gas-phase dipolar dissociation e⁻ + Si(CF₃)Cl₃ → SiCl₃⁻ + CF₃⁺ + e⁻ by PBE0-D3(BJ)//ωB97X-D3(BJ) (remark: not checked against measurements) => thermochemical threshold at 0 K 9.66 eV